Simulation summary

We ran r²SCAN+U on KNaNp2Br8 in P-1, No. 2 and found that its depth of the opposite-spin VBM below the overall VBM is 1.37 eV and its opposite-spin CBM relative to the overall CBM is 0.73 eV.
We ran r²SCAN+U on Ce2Ge3O9 in P-1, No. 2 and found that its depth of the opposite-spin VBM below the overall VBM is 2.66 eV and its opposite-spin CBM relative to the overall CBM is 0.06 eV.
We ran r²SCAN+rVV10 on C14H16MnN2O6 in P21/c and found that its depth of the opposite-spin VBM below the overall VBM is 2.21 eV and its opposite-spin CBM relative to the overall CBM is 0.13 eV.
We ran r²SCAN+rVV10 on AgPbPuSe3 in P21/m and found that its depth of the opposite-spin VBM below the overall VBM is 0.58 eV and its opposite-spin CBM relative to the overall CBM is 0.68 eV.